formula & system & method & remark & out-of-plane IR intensity per cell [km/mol] \\
\hline
amorphous SiO$_{2}$ with 4.1 OH/nm² & band of the umbrella of CH3 bonded to O (3 modes per cell) at the reacting site before the step O-H* + O-Hf(OMe)3* → (O)2Hf(OMe)2* + MeOH (earlier: Hf(OMe)4 monomer binds at O-H and loses OMe as MeOH), slab model with a cell area of 1.5 nm² & rev-vdW-DF2 & not checked against measurements; one small patch, and a learned potential made the glass & 1.3 \\